Calculated properties

At the HSE06 level, substitutional La on the Zr site in ordered Hf₀.₅Zr₀.₅O₂ in Pc, monoclinic (polar orthorhombic phase, Hf and Zr in alternate (001) planes, charge +1, spin 1, about C1 symmetry, nucleus: Zr with 7 O at 2.02 to 2.28 Å, 6.76 Å from the atom with the most spin) (remark: a lower, rearranged state exists; the defect's images may have set the spin's place) shows a quadrupole interaction constant eQV_zz/h for zirconium-91 of 35.2 MHz, an electric field gradient asymmetry parameter of 0.81, a N↑ − N↓ in the atom's Voronoi cell of -0.013 electrons, a s-orbital spin population in the atom's PAW sphere of -0.003 electrons and a N_d↑ − N_d↓ in the atom's PAW sphere of -0.010 electrons. At the DD-PBE0 on HSE06 geometries level, a complex of a missing O atom and a missing O atom in monoclinic ZrO₂ in P2₁/c, monoclinic (charge +1, spin 1/2, on the O site with 4 Zr at a mean 2.21 Å and the O site with 3 Zr at a mean 2.09 Å, about C1 symmetry, nucleus: Zr with 6 O at 2.05 to 2.18 Å, 4.14 Å from the atom with the most spin) (remark: not checked against measurements) shows a quadrupole interaction constant eQV_zz/h for zirconium-91 of -63.9 MHz. According to r2SCAN on HSE06 geometries, a missing O atom in ZrSiO₄ in I4₁/amd, tetragonal (charge -1, spin 1/2, about Cs symmetry, nucleus: Zr with 7 O at 2.11 to 2.29 Å, 3.56 Å from the atom with the most spin) (remark: not checked against measurements) has a quadrupole interaction constant eQV_zz/h for zirconium-91 of -36.5 MHz.